First-principles data

LaMoO5 in P21/c / r2SCAN / absolute value of the nuclear quadrupole coupling constant of molybdenum: 3.42 MHz / position of the highest-frequency peak in the molybdenum NQR spectrum: 0.950 MHz
IrGeAs in P2_1/c, no. 14 / r2SCAN / absolute value of the nuclear quadrupole coupling constant of arsenic: 126 MHz / position of the highest-frequency peak in the arsenic NQR spectrum: 65.0 MHz
Nb2VRh5 intermetallic in Pbam, no. 55 / r2SCAN / absolute value of the nuclear quadrupole coupling constant of vanadium: 2.53 MHz / position of the highest-frequency peak in the vanadium NQR spectrum: 0.498 MHz
Fr2KCrCl6 (francium potassium chromium chloride) in Fm-3m, no. 225 / r2SCAN+U+rVV10 / absolute value of the nuclear quadrupole coupling constant of chlorine: 22.7 MHz / position of the highest-frequency peak in the chlorine NQR spectrum: 11.4 MHz
TaVGe in Pnma / r2SCAN / absolute value of the nuclear quadrupole coupling constant of vanadium: 4.08 MHz / position of the highest-frequency peak in the vanadium NQR spectrum: 0.855 MHz / Vzz at the Ge nucleus: -3.10 ×10²¹ V/m² / EFG asymmetry (Ge): 0.30 / absolute value of the nuclear quadrupole coupling constant of germanium: 14.7 MHz / position of the highest-frequency peak in the germanium NQR spectrum: 2.43 MHz
KLiPu2O4 in Cmcm / r2SCAN+U / absolute value of the nuclear quadrupole coupling constant of lithium: 0.089 MHz / position of the highest-frequency peak in the lithium NQR spectrum: 0.049 MHz
InTa(PO4)2(SO4) in Cc / r2SCAN / absolute value of the nuclear quadrupole coupling constant of tantalum: 1434 MHz / position of the highest-frequency peak in the tantalum NQR spectrum: 299 MHz / Vzz at the S nucleus: -3.15 ×10²¹ V/m² / EFG asymmetry (S): 0.40 / absolute value of the nuclear quadrupole coupling constant of sulfur: 5.29 MHz / position of the highest-frequency peak in the sulfur NQR spectrum: 2.71 MHz
LaNiIn4 intermetallic in Pmma, no. 51 / r2SCAN / absolute value of the nuclear quadrupole coupling constant of nickel: 6.23 MHz / position of the highest-frequency peak in the nickel NQR spectrum: 3.20 MHz